First-principles data

Q: What does harmonic transition-state theory on rev-vdW-DF2 give for the elementary step SiH2I2* → SiH2I* + I* on tetragonal MoSi2(112) (Si termination) with PF3 pre-adsorbed at 4.0 per nm² (1.24 nm² surface supercell) (remark: this method missed its lab check on clean surfaces' barriers; the surface itself rearranges; the layer rearranges into a lower form than its reference; an adsorbed state may be short-lived; the layer has a lower arrangement that the search missed; counts from the reactant's rearranged layer; the top may be too high, as its layer is in a higher form than the reactant's; the search may have missed a lower arrangement of the layer; only an estimate, as no saddle converged)?
A: The log₁₀ of the forward rate constant k_f (s⁻¹) at 200 °C is 7.4, the log₁₀ of the forward rate constant k_f (s⁻¹) at 300 °C is 8.1 and the log₁₀ of the forward rate constant k_f (s⁻¹) at 400 °C is 8.6.

Task: estimate the rev-vdW-DF2 result for the band of the antisymmetric Al-O stretch of O bonded to two Al and Hf (mixed with the skeletal bend at Hf bonded to Cl and three O; 3 modes per cell) at the reacting site after the step O-H* + (O)2HfCl2* → (O)3HfCl* + HCl (earlier: HfCl4 binds at O-H and loses Cl as HCl, then the grafted group loses Cl as HCl to another O-H) on α-Al2O3(0001) (hydroxylated, bridging OH: 15.3 nm⁻²) (1.4 nm² supercell) (remark: the product may have lower forms).
Answer: average length of the stretching bonds 1.831 angstrom

Q: What does r²SCAN give for Li-Sc codoped zincblende ZnO with 16.7% and 16.7% of the cations replaced, respectively (fully relaxed, single Zn32Li8Sc8O48 SQS) (remark: not checked against measurements)?
A: The total energy relative to the wurtzite structure is 21.4 meV per formula unit.

Task: estimate the HSE06 result for V migration by the interstitial mechanism in monoclinic ZrO2 [P21/c] (path: the lowest for long-range travel along one line, charge +2) (remark: a rival form or path lies close; the supercell may bias an open shell's anisotropy; not checked against measurements).
Answer: lowest principal value of the migration dipole tensor, P_saddle − ⟨P_ground⟩ with the ground state averaged over its orientations (positive when it dilates the lattice) 1.8 eV, intermediate principal value of the saddle-point elastic dipole tensor relative to the orientation-averaged ground state (positive = expansive) 6.2 eV and highest principal value of the activation elastic dipole tensor (saddle point minus orientation-averaged ground state, positive for expansion) 25.3 eV

Q: What does PBEsol ΔSCF on r²SCAN+rVV10 geometries give for a C atom (in C6H18HfN3; bonded to 3 H and N; one of 6 alike) of the adsorbed product of the step Hf(NMe2)4 → Hf(NMe2)3* + NMe2* on bare monoclinic HfO2(-111) (coverage 0.76 per nm²) (remark: not checked against measurements; the product may have lower forms)?
A: The carbon 1s core-electron binding-energy shift relative to C bonded to 3 H and N in gaseous Hf(NMe2)4, averaged over 8 such atoms is 0.08 eV.

Task: estimate the HSE06+D3(BJ) result for an O vacancy near the interface of amorphous Al2O3 on monolayer MoS2 (site in the amorphous Al2O3 film, 1.5 Å off interface 1, CN = 3 (Al)) (remark: one site in one model; one charge is only metastable; includes a wider rearrangement of the stack; not converged with the cell's size; a charge may be bound only by the small cell; a lower structure may be missing; this method missed its lab check).
Answer: energy separation from the monolayer MoS2 VBM up to the (+2/+1) transition level 3.48 eV, (+2/+1) defect level below E_C of 1L MoS2 -1.36 eV, (+2/+1) charge transition level above the a-Al2O3 VBM 4.09 eV and depth of the (+2/+1) defect level below the conduction band edge of amorphous Al2O3 1.35 eV

Q: What does rev-vdW-DF2 give for an ordered monolayer of the thiol C6H5F9S (R-SH → RS* + ½ H2, R = 1H,1H,2H,2H-perfluorohexyl) on bare Au(111) surface (grafting density 2.29 molecules/nm², 1 per simulation cell) (remark: this kind of calculation missed its lab check; without the metal adatoms that real thiolates bind; such changes were mostly too negative; without the herringbone reconstruction)?
A: The work function change upon coating is -0.25 eV.

Task: estimate the rev-vdW-DF2//r²SCAN+rVV10 result for the reaction O-Si(OMe)3* + H2O → O-Si(OH)(OMe)2* + MeOH (co-reactant's ligand exchange; following O-H* + Si(OMe)4 → O-Si(OMe)3* + MeOH; the grafted Si is bonded to one O of the surface) on α-cristobalite SiO2(101) with a single-silanol density of 4.9 nm⁻² (1.63 nm² surface cell) (remark: not checked against measurements).
Answer: energy change on reactant adsorption (adsorbed minus separated) -0.71 eV, energy of the separated products relative to the separated reactants 0.22 eV, reaction energy from separated reactants to separated products at the most favorable site found 0.04 eV, energy of reaction with all products still adsorbed, relative to the isolated reactants -0.41 eV and energy cost of releasing the product molecule from the surface into the gas phase 0.63 eV

Task: estimate the DD-PBE0 result for a single O2 molecule in an interstitial position in amorphous InGaZnO4 (remark: a learned potential made the glass; not checked against measurements; it may sooner change its charge at most sites; a lower hop is often missed; one hop doesn't show how mobile it is; the sites that gave a value needn't be typical).
Answer: standard deviation of the lowest single-hop O2 migration barrier over void-adjacent sites in charge state 0 0.80 eV

Q: What does RPBE//r²SCAN+rVV10 give for the reaction MeOH → OMe* + H* (dissociative adsorption) on InAs(110) surface without adsorbates (surface cell area 1.57 nm²) (remark: not checked against measurements)?
A: The energy of adsorption before reaction, with negative values for bound states is -0.31 eV, the reaction energy relative to the separated reactants is 0.75 eV and the reaction energy ΔE, separated reactants → product, at the most favorable site found is 0.38 eV.

Task: estimate the PBE0-D3(BJ) on r²SCAN+rVV10 geometries result for the reaction Zn-O + H2 → Zn-H + H-O of one molecule with one Zn-O bond in a-Zn2SiO4 (minimum over the sampled bonds of this type) (remark: the same calculation in r2SCAN+rVV10 missed its lab check on reaction energies; a learned potential made the glass; the search is unsure in glasses with a metal; reducing the cations instead may be far more favourable).
Answer: Δ_rE relative to the infinitely separated molecule and glass, negative if exoergic -0.66 eV

Q: What does r²SCAN on HSE06 geometries give for Ge on Al's site next to O on N's site in wurtzite AlN [P63mc] (charge -1, spin 1/2, about C1 symmetry, nucleus: Al with 1 O at 1.84 Å and 3 N at 1.90 to 1.96 Å, 2.77 Å from the atom with the most spin) (remark: this charge is never the stable one; the sign means little, as η is near 1)?
A: The ²⁷Al nuclear quadrupole coupling constant (NQCC) is -3.33 MHz.

Q: What does HSE06 ΔSCF on r²SCAN+rVV10 geometries give for a surface O atom (bonded to H and 2 La, and to Ta of the adsorbate; donating an H bond to O; 0.1 Å above the adsorbate-free surface's top heavy atom) beside the adsorbed product of the step O-H* + Ta(NMe2)5 → O-Ta(NMe2)4* + HNMe2 on (0001)-oriented hexagonal La2O3 with a hydroxylated surface carrying 10.0 OH sites per nm² (coverage 0.83 × 10¹⁴ cm⁻²) (remark: its lab check passed, but had no case like this; one of several forms of this termination; the surface is metastable, as it has a lower form; the substrate's O line converged slowly; the product may have lower forms; a little less sure, as it converged slowly)?
A: The O 1s binding energy shift relative to the substrate peak is 2.62 eV.

Q: What does DD-r²SCAN give for Y substituting for Ti in anatase TiO2 [#141] (spin magnetic moments of 2 and 1 μB in charge states +1 and 0, respectively) (remark: the same atoms are lower as another defect; such values missed their lab check)?
A: The photon energy of vertical emission on electron capture at charge +1, if radiative is 1.31 eV.

Q: What does LAK ΔSCF on r²SCAN geometries give for a Ga atom (neighbours O at 1.80, 1.84 and 1.85 Å; H at 1.68 Å; nearest metal Zn at 2.93 Å; 1.68 Å from the defect) at an O vacancy holding one H (charge +1; as H on metal; the missing O was bonded to 1 Ga and 2 Zn; nearest metals Ga at 1.8 Å, Zn at 1.9 Å, Zn at 2.6 Å, Zn at 3.4 Å and Ga at 3.4 Å) in Ga-Zn-O in the amorphous phase (Ga:Zn at. ratio 1:2) (remark: not checked against measurements; a learned potential made the glass; without the cell's charged background, about 0.2 eV higher per unit of positive charge)?
A: The Ga 2p core-level shift (CLS) from the mean Ga binding energy in the pristine film is 0.10 eV.

Task: estimate the optB86b-vdW on r²SCAN geometries result for the Ru interstitial in Ni3Si [#221] (remark: not checked against measurements; it pushes an atom of Ni off its site).
Answer: heat of solution of Ru from bulk ruthenium 4.09 eV

Task: estimate the rev-vdW-DF2 on r²SCAN+rVV10 geometries result for the reaction Se-Se + H2O → Se-OH + H-Se of one molecule with one Se-Se bond in amorphous As2Se3 (at one 2.37 Å bond picked as typical, with the attacked Se bonded to 1 Se and 1 As, and the leaving Se to 1 Se and 1 As at an angle of 101° to the bond) (remark: not checked against measurements; a learned potential made the glass).
Answer: insertion energy of the intact molecule from the gas phase to a site beside the bond in the empty glass -0.29 eV

Task: estimate the optB88-vdW//rev-vdW-DF2 result for CH3CHI on EtCp-precovered Rh(111) (1.9 EtCp/nm²) (1.57 nm² surface supercell) (remark: the same calculation in rev-vdW-DF2 missed its lab check on clean surfaces).
Answer: formation energy (gas-phase references: CH4, HI, H2) 0.91 eV

Q: What does r²SCAN give for N_i migration in HfB2 [#191] (N surrounded by 2 B and 3 Hf at the rate-determining saddle point for three-dimensional diffusion)?
A: The partial charge on nitrogen from Bader analysis is -1.85 e and the Bader atomic volume of nitrogen is 8.5 Å3.

Q: What does ωB97M-V//ωB97X-D3(BJ) give for the gas-phase ligand exchange Ti(N(CH3)2)2Cl2 + SiH2Cl2 → Ti(N(CH3)2)Cl3 + SiH2ClN(CH3)2 (remark: not checked against measurements)?
A: The H(products) − H(reactants) at 298 K is -27.7 kJ mol⁻¹, the Gibbs free energy of reaction at 100 °C and 1 bar is -28.8 kJ mol⁻¹, the Gibbs free energy of reaction at 200 °C and 1 bar is -29.0 kJ mol⁻¹, the Gibbs free energy of reaction at 300 °C and 1 bar is -29.1 kJ mol⁻¹ and the Gibbs free energy of reaction at 400 °C and 1 bar is -29.2 kJ mol⁻¹.

Q: What does r²SCAN+rVV10 give for one Cl2 molecule in organosilicate glass (SiCOH) with one methyl group to each Si (modelled as Si22C22O33H66) (at one cell's lowest site, centred 1.91 Å from the nearest atom of the undisturbed glass, closest contact Cl to H 2.68 Å, at rest) (remark: the glass is a bond-switching model; for the intact gas, which may also react with the glass)?
A: The guest harm. vib. freq. (highest, glass fixed) is 530 1/cm, the harmonic vibrational frequency of the guest's 2nd highest mode with the glass atoms frozen is 100 1/cm, the 3rd highest harmonic frequency from the guest-only partial Hessian is 90 1/cm, the 4th highest harmonic vibrational wavenumber of the guest in the rigid glass is 70 1/cm, the 5th highest harmonic vibrational wavenumber of the guest in the rigid glass is 60 1/cm and the 6th highest harmonic vibrational wavenumber of the guest in the rigid glass is 40 1/cm.

Q: What does RPBE//rev-vdW-DF2 give for acac adsorbates on NiAl(100) with Al termination (1.49 nm² cell, acac: acetylacetonate) (remark: not checked against measurements; a forced packing, past saturation)?
A: The average formation energy per adsorbate at a coverage of 4.0 nm⁻², relative to gas-phase CH4, H2O and H2 is 5.41 eV.

Q: What does r²SCAN-D4/SMD//B3LYP-D4 give for the aqueous cleavage of the Si-Si bond of SiH(OSiH3)2-SiH3 (a cluster model of silicon's native oxide) by water (helped by H3PO4) (3 further explicit waters, etchant at 1 mol/L, associative path) (remark: this method missed its lab check)?
A: The effective activation Gibbs energy at 25 °C (maximum rise above the lowest preceding minimum, reactants included) is 105.2 kJ mol⁻¹ and the log10 k (Eyring, per bond, k in s⁻¹, 25 °C, 1 M etchant) is -5.6.

Task: estimate the HSE06 result for Ga on Si's site next to interstitial Cr in diamond cubic Si [Fd-3m] (charge +1, spin 2, about Cs symmetry, nucleus: Si with 3 Si at 2.35 to 2.38 Å, 1 Ga at 2.53 Å and 1 Cr at 2.66 Å, 2.66 Å from the atom with the most spin, mean of 2 alike) (remark: the isotropic part lacks core polarization).
Answer: ²⁹Si A-tensor principal component of least magnitude 3.90 MHz, middle principal silicon-29 HFC value by magnitude 7.88 MHz and largest-magnitude principal value of the ²⁹Si hyperfine tensor 12.8 MHz